The point defect B_i in Ga2CuAgO4 (space group #187) was studied in a hydrogen-like model (on r2SCAN's band mass) (remark: a hydrogen-like estimate), where its defect's donor level, below the conduction-band bottom equals 0.06 eV. Within r2SCAN, a neutral O vacancy in spinel LiTi2O4 (space group Fd-3m) is found to have a change of the net moment by a vacancy of -0.45 μB. Within r2SCAN, the (01-12) facet of delafossite RhCuO2 (space group #166) is found to have an ionization potential of 4.8 eV. NaZnSO4F (space group #15) was studied in r2SCAN+U, where its formation energy equals -2.0 eV per atom.